| compound | case | method | remark | result |
|---|---|---|---|---|
| O vacancy near the o-HfO2(100)/a-SiO2 interface | 3.0 Å into the orthorhombic HfO2 from interface 1, total charge 0, reaction: among the atoms of the O vacancy + H2, a step that breaks Hf-H and forms Hf-H and Hf-H | RPBE | one path at one site in one model; the start was held apart, and is no minimum; not checked against measurements | energy of the initial state relative to the neutral site alone and H2 in the gas -0.07 eV |
| O-vacancy defect close to the Al2O3-on-InP(001) interface (InP termination: In) | 0.1 Å into the amorphous Al2O3 from interface 1, the upper cation-terminated (001) face of InP against Al2O3, total charge 0, reaction: the O vacancy + H2 → 2 H on its cations | r²SCAN | one path at one site in one model; not checked against measurements | energy of the initial state relative to the neutral site alone and H2 in the gas 0.74 eV; energy of the transition state relative to the neutral site alone and H2 in the gas 1.64 eV |
| vacant O site near the junction of SiO2 with the (110) surface of Si | 5.0 Å into the amorphous SiO2 from interface 1, total charge 0, reaction: Si-Si + H2 → Si-H + H-Si | HSE | one path at one site in one model; not checked against measurements | energy of the initial state relative to the neutral site alone and H2 in the gas 0.16 eV; energy of the transition state relative to the neutral site alone and H2 in the gas 2.21 eV; energy of the final state relative to the neutral site alone and H2 in the gas -0.42 eV |
| regular silicon-oxygen bond near the interface of amorphous Al2O3 on amorphous SiO2 | 0.4 Å into the amorphous Al2O3 from interface 1, total charge 0, reaction: Si-O + H2 → Si-H + H-O | RPBE | one path at one site in one model; not checked against measurements | energy of the initial state relative to the neutral site alone and H2 in the gas 0.39 eV; energy of the final state relative to the neutral site alone and H2 in the gas 1.01 eV |
| O vacancy near the interface of Al2O3 on cation-terminated In0.5Ga0.5As(001) | 5.8 Å into the amorphous Al2O3 from interface 1, the upper cation-terminated (001) face of In0.5Ga0.5As against Al2O3, total charge 0, reaction: the O vacancy + H2 → 2 H on its cations | RPBE | one path at one site in one model; the H2 is bound to the site; not checked against measurements | energy of the initial state relative to the neutral site alone and H2 in the gas 1.26 eV; energy of the transition state relative to the neutral site alone and H2 in the gas 1.33 eV; energy of the final state relative to the neutral site alone and H2 in the gas -0.34 eV |
| oxygen vacancy near the Al2SiO5/GaN(0001) interface | 1.1 Å into the amorphous Al2SiO5 from interface 2, the N face, (000-1), of GaN against Al2SiO5, total charge 0, reaction: among the atoms of the O vacancy + H2, a step that breaks Al-Si and H-H and forms Al-H, Al-H, Al-H, O-Si and Si-H | HISS | one path at one site in one model; not checked against measurements | energy of the initial state relative to the neutral site alone and H2 in the gas 0.16 eV; energy of the final state relative to the neutral site alone and H2 in the gas -0.09 eV |
| a regular Si-N bond near the interface of Si3N4 on Si(001) | 1.7 Å into the amorphous Si3N4 from interface 2, total charge 0, reaction: among the atoms of Si-N + H2, a step that breaks H-H and forms Si-H and N-H | r2SCAN+rVV10 | one path at one site in one model; not checked against measurements | energy of the initial state relative to the neutral site alone and H2 in the gas 0.68 eV; energy of the final state relative to the neutral site alone and H2 in the gas 1.97 eV |
| an O vacancy near the interface of SiO2 on Si0.5Ge0.5(001) strained to Si | 2.0 Å into the amorphous SiO2 from interface 1, total charge 0, reaction: Si-Si + H2 → Si-H + H-Si | RPBE | one path at one site in one model; may include a change elsewhere in the stack; not checked against measurements | energy of the initial state relative to the neutral site alone and H2 in the gas 0.59 eV; energy of the transition state relative to the neutral site alone and H2 in the gas 2.49 eV; energy of the final state relative to the neutral site alone and H2 in the gas 0.38 eV |